Simulation summary

polar orthorhombic (Pca21) Hf0.5Zr0.5O2 with Li on 6.25% of the cation sites and compensating vacancies on 4.69% of the O sites, stress-free, one quasi-random Hf15Zr15Li2O61 cell, single domain, axis 1 the long one and 3 along the polarization as counted from fluorite | DFT-r2SCAN (remark: not checked against measurements; the polar phase is strongly distorted) | piezoelectric charge constant d31 5.4 pm/V | piezoelectric charge constant d32 -5.2 pm/V | piezoelectric charge constant d15 3.3 pm/V | piezoelectric charge constant d24 13.3 pm/V